DFT results

We ran SevenNet-l3i5 (machine-learned potential) on InCdVBr6 [P312] and found that its lowest optical phonon at the zone centre (negative if imaginary) is 31.31 cm⁻¹.
We ran DFT-r2SCAN on B2PAs [P-4m2] (P = 12 GPa) and found that its lowest optical phonon at the zone centre (negative if imaginary) is 259.6 cm⁻¹, its mean electronic relative permittivity is 8.989 and its long-wavelength refractive index (mean over directions) is 2.998.
We ran DFT-HSE06 on PdNiAuIn [Pmmm] (-3% isotropic strain within the (001) plane) and found that its lowest optical phonon at the zone centre (negative if imaginary) is 89.90 cm⁻¹.
When W2TiMoTe8 [P-6m2] (+1.5% uniaxial strain parallel to [11-20]) is calculated with rVV10, the lowest optical phonon at the zone centre (negative if imaginary) is 13.23 cm⁻¹.
When BeCd3S2Se2 [R3m] (+1% isotropic strain within the (10-10) plane) is calculated with DFT-PBEsol, the lowest optical phonon at the zone centre (negative if imaginary) is 29.84 cm⁻¹.
When magnesium hafnate [Cmcm] is calculated with DFT-HSE06, the lowest optical phonon at the zone centre (negative if imaginary) is -87.29 cm⁻¹.
When W2NiAl3 [R-3m] (-3% uniaxial strain parallel to [0001]) is calculated with EAM (force field) (remark: doubtful: it relaxed to a cell whose proportions differ from the given one's by over 8%), the lowest optical phonon at the zone centre (negative if imaginary) is 57.08 cm⁻¹.
We ran HSEsol on Lu4SnC2Sb [P-6m2] and found that its lowest optical phonon at the zone centre (negative if imaginary) is 43.34 cm⁻¹.
When YHf2N3 [P-3m1] (+2% uniaxial strain parallel to [0001]) is calculated with DFT-PBEsol, the lowest optical phonon at the zone centre (negative if imaginary) is 99.38 cm⁻¹.
When GeAsSe [Pnna] (+1.5% biaxial strain in the (001) plane) is calculated with rVV10, the lowest optical phonon at the zone centre (negative if imaginary) is 26.06 cm⁻¹.
When ZnAu2Al [P4/mmm] is calculated with DFT-HSE06, the lowest optical phonon at the zone centre (negative if imaginary) is 18.60 cm⁻¹.
When Zr2PdBi3 [P-4m2] is calculated with DFT-r2SCAN, the lowest optical phonon at the zone centre (negative if imaginary) is 49.94 cm⁻¹.
When TaIrRhZn [I-4m2] is calculated with PET-OMat-S (machine-learned potential), the lowest optical phonon at the zone centre (negative if imaginary) is 122.1 cm⁻¹.
We ran DFT-PBEsol on Y2ZnSi [Amm2] and found that its lowest optical phonon at the zone centre (negative if imaginary) is 126.2 cm⁻¹, its electron-phonon coupling constant λ is 0.412 and its electrons' mean free path at 300 K is 2.586 nm.
We ran DFT-PBEsol on CaNiSi [P4/nmm] and found that its lowest optical phonon at the zone centre (negative if imaginary) is 108.9 cm⁻¹.
When NbAg4 [I4/m] is calculated with DFT-PBEsol, the lowest optical phonon at the zone centre (negative if imaginary) is 118.5 cm⁻¹.